r2SCAN run on Y4MgSi3 (P-31m, no. 162) finished: volume = 23.6 Å³ per atom
r2SCAN run on CaYSi4 (I-4m2, no. 119) finished: volume = 20.0 Å³ per atom
HSE06 run on RbIn(CO3)2 (C2/c, no. 15) finished: volume = 13.7 Å³ per atom
r2SCAN run on SrHf3Sn5 (P6/mmm, no. 191) finished: volume = 26.8 Å³ per atom
r2SCAN run on Na2LiF3 (C2/m, no. 12) finished: volume = 10.8 Å³ per atom
optB86b-vdW run on InTeCl (indium telluride chloride) (Pmmn, no. 59) finished: volume = 30.4 Å³ per atom
r2SCAN run on Na3PO4 (I-42m), no spin finished: volume = 12.7 Å³ per atom
HSE06 run on Zn6SiO8 (Cm, no. 8) finished: volume = 12.4 Å³ per atom